Calculated properties

Within HSE06 hybrid DFT, ordered Sn$_{0.25}$Si$_{0.75}$O$_{2}$ [P3m1, #156] is found to have a volume per atom of 19.3 Å3/atom.

Within PET-OMat-S (machine-learned potential), Fe$_{8}$Pt$_{6}$CoPd [P-1, #2] is found to have a volume per atom of 13.7 Å3/atom.

Ag2HgGeSe4 [I-42m] was studied in SevenNet-0 (machine-learned potential), where its volume per atom equals 27.7 Å3/atom.

Within r2SCAN meta-GGA, ordered Mg$_{2}$AgIn$_{0.5}$Ga$_{0.5}$S$_{4}$ [Amm2, #38] is found to have a volume per atom of 22.8 Å3/atom.

ordered TaPtSi$_{0.75}$Ge$_{0.25}$ [Pm, #6] was studied in SevenNet-0 (machine-learned potential), where its volume per atom equals 15.6 Å3/atom.

MnCoAl [P4/nmm, #129] was studied in r2SCAN meta-GGA, where its volume per atom equals 11.4 Å3/atom.

Within PET-OMat-S (machine-learned potential), Co2Ti3Ge4 [C2/m] is found to have a volume per atom of 14.9 Å3/atom.

LiAgAl$_{2}$Se$_{4}$ [I-4, #82] was studied in BEEF-vdW, where its volume per atom equals 24.8 Å3/atom.